Computed values

Q: What does RPBE on r2SCAN geometries give for Mo on Cu's site in amorphous Cu50Zr50 (mean over sites) (remark: not checked against measurements; a learned potential made the glass; some hops end in hardly any well; only 2 sites gave a value; sites were chosen for an easy hop of the host's atom)?
A: The barrier to jump into a neighbouring Cu vacancy is 0.88 eV.

Task: estimate the PBEsol on r2SCAN geometries result for Ru-for-Cu substitution in amorphous Cu50Zr50 (avg. over sites) (remark: not checked against measurements; a learned potential made the glass; some hops end in hardly any well; only 2 sites gave a value; sites were chosen for an easy hop of the host's atom).
Answer: barrier to jump into a neighbouring Cu vacancy 1.16 eV

Q: What does r²SCAN give for Mg on Cu's site in amorphous Cu50Ta50 (mean over sites) (remark: not checked against measurements; a learned potential made the glass; only 1 site gave a value; sites were chosen for an easy hop of the host's atom)?
A: The barrier to jump into a neighbouring Cu vacancy is 0.88 eV.

Task: estimate the PBEsol on r2SCAN geometries result for Rh-for-Cu substitution in amorphous Cu50Zr50 (avg. over sites) (remark: not checked against measurements; a learned potential made the glass; some hops end in hardly any well; sites were chosen for an easy hop of the host's atom).
Answer: barrier to jump into a neighbouring Cu vacancy 0.86 eV